Crystal & Symmetry & Functional & Remark & Result \\
\hline
V3Ru & Immm, orthorhombic & r²SCAN & - & intrinsic resistivity at 300 K 9.9 micro-ohm cm \\
Sc2SSe2 & R-3m, rhombohedral & rVV10 & - & single-crystal elastic constant C13 15.08 GPa; single-crystal elastic constant C33 52.73 GPa; single-crystal elastic constant C44 11.46 GPa; Poisson's ratio (Voigt–Reuss–Hill average) 0.263 \\
Ag3Al & R-3m & GGA-PBEsol & - & average volume per atom 16.4 Å³ per atom \\
Pd7Ag & Fm-3m, cubic & r²SCAN & without LO-TO splitting & top zone-centre optical mode 224 cm⁻¹ \\